| formula | case | method | remark | result |
|---|---|---|---|---|
| hydrogen outdiffusion at the rhodium (110) surface | 1.6 H atoms/nm², from its most stable site up to 2.15 Å deep to that on the surface | rev-vdW-DF2 | - | overall activation energy (no ZPE) 0.04 eV; ZPE(TS) − ZPE(IS) 0.03 eV; attempt frequency at 300 °C 7.6e+12 s⁻¹ |
| inward diffusion of N at the Al-terminated Al3Ta(110) surface | 1.4 N atoms/nm², from its most stable site up to 2.15 Å deep to that 2.15 to 4.3 Å deep | RPBE on rescaled rev-vdW-DF2 geometries | not checked against measurements | overall activation energy (no ZPE) 1.22 eV |
| NH2/H-terminated AlN(10-10), with one NH2 per surface Al and one H per surface N | reaction N-AlMe(OiPr)* + H → N-AlMe(OCMe2)* + H2 (hydrogen abstraction by a radical; following N-H* + AlMe2(OiPr) → N-AlMe(OiPr)* + CH4; the grafted Al is bonded to one N and one NH2 of the surface), 0.93 nm² cell | HSE06-D3(BJ)//r2SCAN+rVV10 | not checked against measurements; no saddle was found | overall activation energy, largest rise from any state to a later one, with desorption included 0.08 eV |
| inward diffusion of O at the Al(111) surface | 2.0 O atoms/nm², from its most stable site on the surface to that up to 2.15 Å deep | r2SCAN+rVV10 on rescaled rev-vdW-DF2 geometries | - | overall activation energy (no ZPE) 2.09 eV |
| inward nitrogen diffusion at NiSi2(111) (Si-terminated) | 2.0 N atoms/nm², from its most stable site on the surface to that up to 2.58 Å deep | BEEF-vdW on rescaled rev-vdW-DF2 geometries | not checked against measurements | overall activation energy (no ZPE) 1.24 eV |
| Si0.5Ge0.5(100)-(2×1), with one H on each dimer atom | etch step (*Si)SiH3 + H(g) → *Si• + SiH4(g) (H• breaking the last Si-Si back bond; once the site has reacted with 2 H2), at a site with one Si that starts bonded to H at 1.48, H at 1.49, H at 1.49 and Si at 2.35 Å, whose 2.35 Å bond breaks, 1.22 nm² cell | RPBE//r2SCAN+rVV10 | r2SCAN+rVV10 missed its lab check on barriers; no saddle was found; one random arrangement of the alloy; semilocal DFT tends to lower or remove radicals' barriers | overall activation energy (maximum energy rise from any state to any later state, desorption included) 0.00 eV |
| subsurface C migration toward the Si-terminated (112) surface of tetragonal-phase WSi2 | 1.2 C atoms/nm², from its most stable site up to 2.15 Å deep to that on the surface | BEEF-vdW on rescaled rev-vdW-DF2 geometries | not checked against measurements; a lower route may have been missed | overall activation energy (no ZPE) 0.39 eV |
| hydroxylated m-HfO2(-111) (2.3 terminal OH nm⁻², 2.3 bridging OH nm⁻²) | reaction O-H* + Zr(NMe2)4 → O-Zr(NMe2)3* + HNMe2 (first ligand exchange), 1.31 nm² cell | RPBE//r2SCAN+rVV10 | r2SCAN+rVV10 missed its lab check on barriers; includes a rearrangement after desorption | overall activation energy, largest rise from any state to a later one, with desorption included 0.89 eV |
| F-covered Ru(0001) (4.0 F atoms per nm² on the terrace) | etch step *RuF + *F → RuF2(g) (the Ru is an adatom, and takes F from the terrace), 1.01 nm² cell | r2SCAN+rVV10 | not checked against measurements; the open-shell product is less sure | overall energy barrier, desorption included (largest energy rise from any state to any later state) 4.05 eV |
| outward migration of fluorine at the Al/Sc-terminated (111) surface of Al3Sc | 1.1 F atoms/nm², from its most stable site up to 2.15 Å deep to that on the surface | rev-vdW-DF2 | not checked against measurements | overall activation energy (no ZPE) 0.09 eV; ZPE(TS) − ZPE(IS) -0.01 eV; attempt frequency at 300 °C 3.2e+12 s⁻¹ |
| amorphous Ta2O5 surface with an OH density of 4.7 nm⁻² | reaction O-H* + Zr(NMe2)4 → O-Zr(NMe2)3* + HNMe2 (first ligand exchange), 1.27 nm² cell | RPBE//r2SCAN+rVV10 | r2SCAN+rVV10 missed its lab check on barriers; a barrierless path may exist; a lower path may exist; one patch of a glass that a learned potential made; other bonds change too | overall activation energy, largest rise from any state to a later one, with desorption included 0.47 eV |
| migration of atomic sulfur into the Al-terminated (001) face of θ-phase CuAl2 | 1.4 S atoms/nm², from its most stable site on the surface to that 2.15 to 5 Å deep | RPBE on rescaled rev-vdW-DF2 geometries | not checked against measurements | overall activation energy (no ZPE) 3.73 eV |
| N penetration into Mo(110) | the most weakly bound atom of an adsorbed layer of 10.7 N atoms/nm² (6 per cell), with the others left on the surface, from its most stable site up to 2.15 Å deep to that 2.15 to 4.3 Å deep | rev-vdW-DF2 | not checked against measurements | overall activation energy (no ZPE) 1.82 eV; ZPE(TS) − ZPE(IS) -0.02 eV; attempt frequency at 300 °C 7.3e+12 s⁻¹ |
| outward diffusion of C at the Ir(111) surface | 1.7 C atoms/nm², from its most stable site up to 2.15 Å deep to that on the surface | r2SCAN+rVV10 on rescaled rev-vdW-DF2 geometries | - | overall activation energy (no ZPE) 0.32 eV |
| α-cristobalite SiO2(101) with 4.9 single silanols per nm² | etch step (*NH)2(*O)SiF + HF(g) + HF(g) → (*NH)(*O)SiF2···*NH2 + HF(g) (HF adding across the Si-N back bond, with a second HF as the proton's relay; NH in place of two of the site's O neighbours), 1.63 nm² cell | HSE06-D3(BJ)//r2SCAN+rVV10 | r2SCAN+rVV10 missed its lab check on barriers; a better way to the gas may need less; a higher saddle may lie on the way; the saddle covers only a later part of the step | overall energy barrier, desorption included (largest energy rise from any state to any later state) 0.70 eV |
| H/Ge(100)-(2×1) with H-Ge-Ge-H dimers | etch step (*Ge)GeF3 + HCl(g) → *GeH + GeClF3(g) (HCl breaking the last Ge-Ge back bond; once the site has reacted with 2 HF), 1.28 nm² cell | RPBE//r2SCAN+rVV10 | r2SCAN+rVV10 missed its lab check on barriers; a better way to the gas may need less; other bonds change too | overall activation energy (maximum energy rise from any state to any later state, desorption included) 1.94 eV |
| TiN (100) surface, no adsorbates | etch step *Ti + *NH2 + HCl(g) → *Ti-Cl + NH3(g) (HCl turning NH2 into NH3; once the site has reacted with 2 HCl), 1.16 nm² cell | r2SCAN+rVV10 | not checked against measurements; a better way to the gas may need less; no saddle was found; the barrier from the intact adsorbed state is unknown | overall energy barrier, desorption included (largest energy rise from any state to any later state) 1.47 eV |
| H-covered GaN(0001), with one Si atom in the nearest like top site that isn't bonded to the site | reaction H* + H* → H2(g) (recombinative desorption) at two neighbouring top atoms (Ga-H and Ga-H), H on three top atoms in four, 1.05 nm² cell | RPBE//r2SCAN+rVV10 | r2SCAN+rVV10 missed its lab check on barriers; its electronic state is in doubt | overall activation energy, largest rise from any state to a later one, with desorption included 1.84 eV |
| O diffusion toward the bulk at the Si-terminated (111) surface of C54 TiSi2 | axes a < b < c, the most weakly bound atom of an adsorbed layer of 10.3 O atoms/nm² (7 per cell), with the others left on the surface, from its most stable site on the surface to that up to 2.15 Å deep | BEEF-vdW on rescaled rev-vdW-DF2 geometries | not checked against measurements; the clean surface is partly reconstructed; metastable, as a structure with one of the layer's atoms under the surface lies lower | overall activation energy (no ZPE) 3.01 eV |
| O out-diffusion at Si-terminated Mo3Si(110) | the most weakly bound atom of an adsorbed layer of 4.4 O atoms/nm² (3 per cell), with the others left on the surface, from its most stable site up to 2.15 Å deep to that on the surface | rev-vdW-DF2 | not checked against measurements; a host atom moved far off its site; the saddle leads to a state with a displaced host atom | overall activation energy (no ZPE) 0.09 eV; ZPE(TS) − ZPE(IS) -0.01 eV; attempt frequency at 300 °C 5.1e+12 s⁻¹ |
| N penetration into Pt(111) | the most weakly bound atom of an adsorbed layer of 4.2 N atoms/nm² (2 per cell), with the others left on the surface, from its most stable site on the surface to that up to 2.15 Å deep | RPBE on rescaled rev-vdW-DF2 geometries | not checked against measurements; metastable, as a structure with two adatoms bonded lies lower | overall activation energy (no ZPE) 0.90 eV |
| inward diffusion of H at the Ru/Si-terminated CsCl-type RuSi(110) surface | the most weakly bound atom of an adsorbed layer of 9.6 H atoms/nm² (7 per cell), with the others left on the surface, from its most stable site on the surface to that up to 2.15 Å deep | rev-vdW-DF2 | not checked against measurements | overall activation energy (no ZPE) 1.33 eV; ZPE(TS) − ZPE(IS) -0.04 eV; attempt frequency at 300 °C 5.1e+12 s⁻¹ |
| outward migration of oxygen at the Co/Si-terminated (100) surface of CoSi | 1.3 O atoms/nm², from its most stable site up to 2.15 Å deep to that on the surface | RPBE on rescaled rev-vdW-DF2 geometries | not checked against measurements | overall activation energy (no ZPE) 0.27 eV |
| O penetration into Ta(110) | 1.6 O atoms/nm², from its most stable site on the surface to that up to 2.15 Å deep | BEEF-vdW on rescaled rev-vdW-DF2 geometries | - | overall activation energy (no ZPE) 2.16 eV |